Compound; Space group; System; Functional; Result
MnCo5Al4; R-3m; double counting: fixed, bands: r2scan, kelvin: 600; r2SCAN+DMFT at 600 K with a fixed double counting, paramagnetic; "DMFT gap in the paramagnetic phase 0.0 eV; largest long-time local moment (z component, paramagnetic DMFT) 3.30 μ_B; largest DMFT instantaneous local moment m_inst along the spin quantisation axis 3.51 μ_B"
Rb6Na2MnW6O24·12H2O; R-3m; -; r2SCAN+U+rVV10; "rigidity modulus 12 GPa; Young's modulus (Y) 33 GPa"